Computed values

The Sn_{Zn} defect in Mg4Au2Zn [R-3m] (1/7 substitution) was studied in r²SCAN+SOC (remark: doubtful: it includes the strain energy of another functional's geometry), where its energy of substitution equals 0.59 eV.